Computed values

Bis(cyclopentadienyl)cobalt adsorbed on a full inhibitor layer of bis(dimethylamino)dimethylsilane (bound by SiMe2(NMe2)2 + H* → SiC4H12N* + C2H7N; 0.7 per nm²) on methylated a-SiO₂ representing SiOCH, with surface densities of 2.8 nm⁻² for Si-CH₃ and 1.4 nm⁻² for OH (simulation cell cross-section 1.45 nm²) was studied in HSE06-D3(BJ)//r²SCAN+rVV10 (remark: not checked against measurements; one patch of a glass that a learned potential made; the slab may have a lower form), where its molecular adsorption energy (negative if bound) equals -0.68 eV. Tetrakis(tert-butoxo)hafnium adsorbed on a full inhibitor layer of ethanol (bound by EtOH → C2H5O* + ½ H2; 5.7 per nm²) on Ru (0001), bare (simulation cell cross-section 1.57 nm²) was studied in rev-vdW-DF2//r²SCAN+rVV10 (remark: not checked against measurements), where its molecular adsorption energy (negative if bound) equals -0.73 eV.